Fe7Si4O16 (P2_1/c) | a symmetry test for piezoelectricity | max. harvester FoM e31,f²/ε: 0.0 GPa | dh: 0.0 pC/N | largest shear component of the piezoelectric tensor dij: 0.0 pC/N | maximum thickness-shear electromechanical coupling coefficient k²: 0.0 %
Mg3FeO4 (C2/m) | a symmetry test for piezoelectricity | max. harvester FoM e31,f²/ε: 0.0 GPa | dh: 0.0 pC/N | largest shear component of the piezoelectric tensor dij: 0.0 pC/N | maximum thickness-shear electromechanical coupling coefficient k²: 0.0 %